Calculated properties

Crystal	Space group	Case	Method	Remark	Result
CH<sub>3</sub>CH(CH)CH<sub>3</sub>* ⟶ CH<sub>3</sub>CH(C)CH<sub>3</sub>* + H* at the Al-terminated (110) facet of γ-phase TiAl	-	-	harmonic transition-state theory on optB88-vdW//rev-vdW-DF2	the same calculation in rev-vdW-DF2 missed its lab check on barriers	log10 of the forward rate constant in s⁻¹ at 200 °C 10.1; log10 of the forward rate constant in s⁻¹ at 300 °C 10.6; log10 of the forward rate constant in s⁻¹ at 400 °C 11.1; log10 of the reverse reaction rate per site in s⁻¹ at unit coverages and 300 °C 5.7
gaseous SiCl(NH2)⁻	-	doublet, anion of: amidochlorosilicon	ωB97X-D3(BJ)	-	zero-point vibrational energy 0.709 eV; min. harmonic vib. freq. 161 cm-1; maximum harmonic vibrational wavenumber 3591 cm-1
gas-phase dissociation SnMe2Cl2 → SnMeCl2 + CH3	-	-	CCSD(T)//ωB97X-D3(BJ)	not checked against measurements	bond dissociation energy at 0 K 2.95 eV
amorphous In-Zn oxide (In:Zn = 1:1)	-	In atom (bonded to 5 O at 2.09 to 2.19 Å), defect-free, quenched sample 3	r2SCAN with semicore states	such values missed their lab check, which had only other elements; a learned potential made the glass; the sign means little, as η is near 1	¹¹⁵In C_Q 166 MHz
a-GaZnO (Ga:Zn = 1:5)	-	O atom (bonded to 1 Ga and 2 Zn; 3.62 Å from the defect) at an O vacancy holding two H (charge +2; as one H on metal and a hydroxyl; the missing O was bonded to 2 Ga and 1 Zn; nearest metals Ga at 1.4 Å, Zn at 1.9 Å, Ga at 2.3 Å, Zn at 3.6 Å and Zn at 3.6 Å)	LAK on r2SCAN geometries	such values missed their lab check; a learned potential made the glass; includes a lasting rearrangement of the glass	NQCC C_Q for ¹⁷O 4.03 MHz
the reaction Rh(EtCp)(cod)* + O* → Rh(cyclo[CH2CH2CHCHCH2CHCHCH])(EtCp)* + OH* on Rh(111)	-	cod: 1,5-cyclooctadiene	rev-vdW-DF2	this method missed its lab check	energy barrier measured from the isolated adsorbed reactants 1.32 eV
amorphous SiO<sub>2</sub> surface carrying 4.1 × 10¹⁴ OH/cm²	-	band of the antisymmetric Si-C stretch of CH3 bonded to Si (mixed with the skeletal bend at Si bonded to two C, Cl and O; rock of CH3 bonded to Si; one mode per cell) at the reacting site after the step O-H* + SiMe3Cl → O-SiMe2Cl* + CH4, in-plane cell area of 1.5 nm²	r2SCAN+rVV10	one small patch, and a learned potential made the glass; the product may have lower forms	⟨d⟩ of the stretching bonds 1.841 Å; Cartesian IFC between the bonded atoms in the bond direction 16.5 eV/Å²; relative weight of the specified vibration in the band 55 %
hydroxylated monoclinic ZrO<sub>2</sub>(-111) surface (4.5 bridging OH/nm²)	-	O atom (bonded to H and C, and to Zr of the surface; donating an H bond to O) of intact adsorbed hexafluoroacetylacetone (enol), 0.75 nm⁻² coverage	r2SCAN on r2SCAN+rVV10 geometries	at best metastable, as a reacted form is lower; a bond of the surface opens	net Bader charge of the oxygen atom in the ground state -1.25 e; Bader charge of O with the core hole (hole charge included) -0.76 e; adsorbate Bader electron gain in the core-hole state (overstates charge transfer) 0.17
the aqueous conversion of [Ge(C6H4O2)2(H2O)2] (octahedral, singlet, ligand bound by 4 phenolic O) to [Ge(C6H4O2)(C6H5O2)(OH)(H2O)2] (octahedral, singlet, ligand bound by 3 phenolic O, protonated at phenolic O)	-	balanced by liquid water; ligand, in any protonation state: catecholate	r2SCAN-D4/SMD//B3LYP-D4 with no outer waters	not checked against measurements	ΔG° at 25 °C 18.8 kJ mol⁻¹
the reaction MoO2Cl2* → MoO2Cl* + Cl* on Mo(110) precovered with 7.1 CH3 per nm²	-	1.12 nm² cell	rev-vdW-DF2	this method missed its lab check on clean surfaces' barriers; the layer rearranges into a higher form than its reference, and a lower one may exist	E<sub>TS</sub> − E<sub>IS</sub>, with the adsorbed reactant as initial state 0.26 eV; apparent activation energy relative to the gas-phase reactant -2.54 eV; change in apparent activation energy relative to the clean surface, both measured from the gas phase 1.95 eV
amorphous 3:2:1 indium-gallium-zinc oxide	-	Ga atom (bonded to 5 O at 1.86 to 2.09 Å), pristine structure from quench run 1	r2SCAN with semicore states	such values missed their lab check; a learned potential made the glass	gallium-71 quadrupolar coupling C_Q -11.7 MHz
iridium (Ir)	Fm-3m, no. 225	W solute atom at an Ir lattice site, coherent TB on (111),	RPBE on r2SCAN geometries	not checked against measurements; the reference site may not be converged	E<sub>seg</sub> at the site nearest the fault plane, negative for binding -0.097 eV; E<sub>seg</sub> at the most stable site near the fault, negative for binding -0.118 eV
HfZrO4	Pc	interstitial O next to interstitial O, polar orthorhombic phase, Hf and Zr in alternate (001) planes, charge -1, spin 1/2, about C1 symmetry	r2SCAN on HSE06 geometries	this charge is never the stable one	combined contribution of all hafnium atoms to the net spin magnetisation 0.01 electrons; combined contribution of all oxygen atoms to the net spin magnetisation 1.01 electrons; combined contribution of all zirconium atoms to the net spin magnetisation -0.02 electrons
reaction HF* → F* + H* on Al-terminated θ-CuAl2(001) precovered with 10.9 F per nm²	-	in-plane cell area 1.46 nm²	r2SCAN+rVV10//rev-vdW-DF2	the same calculation in rev-vdW-DF2 missed its lab check on clean surfaces' barriers; the layer has a lower arrangement that the search missed; the barrier may be too high, as the path starts above the reactants' lowest state; the surface itself rearranges; counts from the reactant's rearranged layer; the top may be too high, as its layer is in a higher form than the reactant's; the search may have missed a lower arrangement of the layer; may include a further rebuilding of the surface; the saddle is mainly another motion than the bond's breaking; the clean surface's value is doubtful	change in apparent activation energy relative to the clean surface, both measured from the gas phase 0.35 eV
In at the Cu/SiO<sub>2</sub> coincidence phase boundary, (111) plane of Cu against the O-terminated (0001) plane of α-quartz SiO<sub>2</sub>	-	1 solute per 0.66 nm², 4:1 surface unit cell match, twist angle 0°, SiO<sub>2</sub> strain 2.8% and 2.8%	RPBE	not checked against measurements; an idealized interface, with no sites tried inside the SiO2	minimum segregation energy over all sites, relative to a substitutional site in bulk Cu (negative if bound) -0.64 eV
reaction Sn(NH<sub>2</sub>)<sub>3</sub>(g) + e⁻ → Sn(NH<sub>2</sub>)<sub>2</sub>⁺(g) + NH<sub>2</sub>(g) + 2e⁻	-	-	B2GP-PLYP-D3(BJ)//ωB97X-D3(BJ)	not checked against measurements	reaction threshold energy from thermochemistry at 0 K 9.60 eV
polar orthorhombic (Pca21) ZrO2 with La on 6.25% of the cation sites and compensating vacancies on 1.56% of the O sites	-	(111) film at 0% biaxial strain, one quasi-random Zr30La2O63 cell	r2SCAN+rVV10	-	mass per unit volume 6.035 g/cm³; effective polar phonon frequency 291 cm-1
amorphous SiO2 between W(110) electrodes with 1.8 more O per nm²	-	model's 47 W atoms bonded to 14 W in the electrode in a stack	PBEsol on r2SCAN geometries	atoms' shifts narrowly missed their lab check; one small model of the interface; the stack has a lower, rebuilt form	average initial-state W 4f core-electron binding energy shift (ΔCEBE) from the mean line in the electrode interior -0.01 eV; minimum initial-state W 4f core-level shift relative to the mean line inside the electrode -0.06 eV; upper end of the range of initial-state W 4f XPS shifts relative to the mean line within the electrode 0.06 eV
Cl/Si(001)-(2×1) with rebonded SB-type steps	-	reaction PH3(g) + Cl* → PH2* + HCl(g) (exchange with a surface group; the two bonds swap partners) at a surface Si atom that is rebonded to a step, A = 4.73 nm² per surface cell	rev-vdW-DF2//r2SCAN+rVV10	not checked against measurements	E<sub>ads</sub> before reaction (negative = bound) -0.28 eV; E(separated products) − E(separated reactants) 0.45 eV; reaction energy to the adsorbed product state, referenced to the separated reactants, before desorption 0.57 eV
SiHCl<sub>2</sub>(ads) on TiSi(210) (Si-term., b < c < a)	-	-	rev-vdW-DF2	-	total net Bader charge summed over the adsorbate atoms -0.71 e; adsorption-induced work function change at a coverage of one adsorbate per 0.97 nm² 0.23 eV; maximum harmonic vibrational wavenumber of the adsorbate 2073 cm-1
freestanding (210)-oriented brookite (Pbca) TiO<sub>2</sub> film 5 cation layers thick	-	clean slab, indexed to a 9.2 × 5.4 × 5.1 Å bulk cell	r2SCAN+rVV10	not checked against measurements	interlayer spacing between cation layers 1 and 2 (numbered from the surface, averaged over both faces) 3.497 Å; interlayer spacing between cation layers 2 and 3 (numbered from the surface, averaged over both faces) 3.481 Å
Σ21 (4-21)[11-2] symmetric tilt grain boundary in rock-salt ZrN	-	-	RPBE	not checked against measurements	ideal work of separation 2.02 J/m²
a vacancy of Se beside a vacancy of Se in the same plane in free-standing monolayer 1T-SnSe2	-	-	HSE	depends on the cell's size; such values missed their lab check	ε(0/+1) − E<sub>v</sub> 1.01 eV; E<sub>c</sub> − ε(0/+1) 0.52 eV; ε(+1/0) vs. vacuum -5.57 eV
Lu<sub>7</sub>Te	Cmcm, no. 63	r²SCAN geometry, a < b < c setting	LAK + Boltzmann transport with a constant relaxation time	the same calculation in r2SCAN missed its lab check on Hall coefficients for a constant mean free path; a lower, magnetic state may exist; so anisotropic that a polycrystal's value can lie far from the mean	initial slope dρ_H/dB of the ordinary Hall resistivity for B ∥ a at 295 K (negative if electron-like) -14.7 ×10⁻¹⁰ m³/C; ordinary R<sub>H</sub> at 295 K (H ∥ b, low-field limit, negative if electron-like) 0.378 ×10⁻¹⁰ m³/C; low-field ordinary Hall coefficient R<sub>H</sub> at 295 K for B ∥ c -5.46 ×10⁻¹⁰ m³/C; orientation-averaged normal Hall coefficient at 295 K (low field, negative for n-type conduction) -6.60 ×10⁻¹⁰ m³/C